Task: estimate the SCAN result for Au$_{5}$Cu$_{3}$Sn$_{8}$ in P2/m, No. 10 (remark: doubtful: it includes the strain energy of another functional's geometry).
Answer: formation energy -0.16 eV per atom